DFT results

compound; space group; case; method; remark; only stable charge [e]
diamond-cubic Ge; Fd-3m; complex formed by interstitial H and Sb on a lattice site (H_i–Sb_Ge); HSE06; shallow levels aren't counted; 0
wurtzite GaN; P63mc; Sc on Ga's site next to Si on Ga's site; HSE06; shallow levels aren't counted; 1
zinc-blende GaAs; F-43m; Be on Ga's site next to Mg on Ga's site; HSE06; shallow levels aren't counted; -2
wurtzite ZnO; -; complex formed by S replacing O and In replacing Zn (S_O–In_Zn); HSE06; shallow levels aren't counted; 1
alpha-SnO; P4/nmm; complex formed by a Sn vacancy defect and Ga replacing Sn (Vac_Sn–Ga_Sn); HSE06; shallow levels aren't counted; -1
InGaZnO4; P2/m; Si on Ga's site, an ordered alloy; HSE06; shallow levels aren't counted; 1
3C-SiC; -; complex formed by P replacing Si and Al replacing Si (P_Si–Al_Si); HSE06; shallow levels aren't counted; 0
bixbyite In2O3; Ia-3; complex formed by Sn replacing In and Si replacing In (Sn_In–Si_In); HSE06; shallow levels aren't counted; 2